Computed values

With BEEF-vdW, we obtain for At2Mn in C2/m a largest atomic spin magnetic moment of 4.379 μ_B. Calculations on As2Cs4Mg in R-3m with r²SCAN yield a B0 of 12 GPa. With r²SCAN, we obtain for a neutral Cd vacancy defect (Vac_Cd) in ordered CdS0.5Se0.5 in I41/amd (32-atom cell) a computed max. energy gap near EF of 0.207 eV and a computed highest occupied to lowest unoccupied eigenvalue gap of 0.000 eV. Calculations on neutral Mn on the La site (Mn_La) in LaMnO3 in Pnma (40-atom cell) with r²SCAN yield a mean outward NN displacement Δr around the defect of 0.029 Å and a largest displacement of a host atom of 0.219 Å. With r²SCAN, we obtain for 1T-SiTe2 in P-3m1 (remark: doubtful) a density of states N(E) averaged over approximately EF ± 0.4 eV of 0.348 states/eV per atom. With LDA, we obtain for AgFrS in Cmcm (remark: doubtful: it includes the strain energy of another functional's geometry) an E_form of -0.65 eV per atom. Calculations on As2AuCs3K2 in R-3m with r²SCAN yield an E_form of -0.56 eV per atom. With rVV10, we obtain for Er incorporated on the In sublattice (6-fold site) in rhombohedral In₃Se₄ in R3̄m, rhombohedral (on 1 of 12 sublattice sites) a substitution energy of -2.94 eV. Calculations on the (110) surface of Au3Cu2Ge in P4/mmm (4.4 Å film) with r²SCAN yield a surface energy of 0.94 J/m2. Calculations on a neutral Li interstitial in Y2H2BrI3 in P3m1 (32-atom cell) with HSE06+D3(BJ) yield a computed max. energy gap near EF of 3.721 eV and a computed highest occupied to lowest unoccupied eigenvalue gap of 0.000 eV. With BLYP, we obtain for an Al-on-C substitution (Al_C) in C2K2MgO6 in R-3m (1 in 8) (remark: doubtful: it includes the strain energy of another functional's geometry) a substitution energy of -0.66 eV. Calculations on a neutral Si-on-S antisite (5-fold site) in Ca2SiS4 in Ama2 (28-atom cell) with r²SCAN yield a computed highest occupied to lowest unoccupied eigenvalue gap of 0.982 eV. With r²SCAN, we obtain for a Se-on-N substitution (Se_N) (next to 2 Ti and 2 Zr) in N4Ti2Zr in Cmcm (1 in 24) a density of states N(E) averaged over approximately EF ± 0.4 eV of 0.072 states/eV per atom. Calculations on Ag2CuPS4 in I-4 with GGA-PBEsol yield a computed max. energy gap near EF of 1.094 eV and a computed highest occupied to lowest unoccupied eigenvalue gap of 1.094 eV. Calculations on ordered Fe5Co6Al0.5In0.5 in C2/m with r²SCAN yield a density of states N(E) averaged over approximately EF ± 0.4 eV of 0.274 states/eV per atom, a spin polarization around the Fermi energy of 4.06 %, a largest atomic spin magnetic moment of 3.112 μ_B and an excess enthalpy over a mechanical mixture of Immm Fe5Co6In and Immm Fe5Co6Al of 2.288 meV atom⁻¹. Calculations on the (110) surface of Al3Cu7 in C2/m (10.7 Å film) with PET-OMat-S (machine-learned potential) yield a surface energy of 1.58 J/m2. With HSE, we obtain for a neutral Pd vacancy defect (Vac_Pd) (site 6 of 7) in Pd13Pt2 in P-1 (30-atom cell) a density of states N(E) averaged over approximately EF ± 0.4 eV of 1.237 states/eV per atom. With r²SCAN, we obtain for the (001) surface of Rb2Se5V in C2 (9.8 Å film) (remark: not the ground state) a largest atomic spin magnetic moment of 0.000 μ_B. With GGA-PBEsol, we obtain for the (110) surface of As2In3Sb in Cmc21 (8.6 Å film) a CBM depth below vacuum of 3.91 eV. With GGA-PBEsol, we obtain for AlCaGa2Mg in I-4m2 (remark: without LO-TO splitting) a highest phonon wavenumber at q = 0 (without LO–TO splitting) of 289 cm^-1. Calculations on the (10-11) surface of Cr2O6Y in P-31m (12.7 Å film) with GGA-PBEsol yield a density of states N(E) averaged over approximately EF ± 0.2 eV of 0.390 states/eV per atom, a spin polarization around the Fermi energy of 99.17 % and a largest atomic spin magnetic moment of 1.600 μ_B. With HISS, we obtain for the (100) surface of CoNiRu in C2/m (20.9 Å film) (remark: doubtful: it includes the strain energy of another functional's geometry) a surface energy of 2.01 J/m2. With HSE12s, we obtain for the (001) surface of Cu2LaNi in P-1 (18.0 Å film) a workfunction of 3.66 eV. Calculations on the (11-20) surface of CuGePSe in R3m (17.3 Å film) with GGA-PBEsol yield a workfunction of 4.88 eV.